DFT results

rhombohedral ordered LiTa0.75Nb0.25O3 (space group R3) was studied in DFT-LDA (remark: doubtful: it includes the strain energy of another functional's geometry), where its ΔH_mix relative to LiTaO3 (R3c) and LiNbO3 (R3c) equals 0.823 meV atom⁻¹.

A two-dimensional structure of ordered Hf0.5Ti0.5S3 was studied in HSE (remark: doubtful), where its CBM depth below vacuum equals 4.57 eV.

Within GGA-PBEsol, the (010) surface of WP2 (space group Cmc21) (11.1 Å film) is found to have a work function φ of 4.94 eV.

The (10-10) surface of wurtzite AlP (space group P63mc) (6.7 Å film) was studied in GGA-PBE, where its specific surface energy equals 0.77 J/m².

Within AM05, rhombohedral Ag3TeS3Cl (space group R3m) is found to have a calculated energy gap of 1.10 eV.

rhombohedral MgCa (11-20) (space group R-3m) (t_film = 14.8 Å) was studied in AM05, where its specific surface energy equals 0.68 J/m².

Within GGA-PBEsol, hexagonal SnMn6YGe5 (space group P-6m2) is found to have a magnetization M of 0.90 μB/atom.

tetragonal ordered Sn0.5Ge0.5O2 (100) (space group P-42_1m) (t_film = 9.2 Å) was studied in GGA-PBEsol, where its average nearest-neighbor distance equals 1.904 Å, its film thickness (nucleus to nucleus) equals 9.030 Å and its minimum distance between any two atoms equals 1.821 Å.